Computed values

| Crystal | Case | Functional | Remark | Shortest distance from the molecule's Ge to the surface's O [Å] | Net Bader charge of the adsorbed molecule [e] |
|---|---|---|---|---|---|
| amorphous SiO2 with 4.1 OH per 100 Å² of surface | GeH4 adsorbed, slab cell with a surface area of 1.45 nm² | r2SCAN+rVV10 | one patch of a glass that a learned potential made; the reference surface relaxed to a lower form; the slab has a lower form | 3.25 | 0.02 |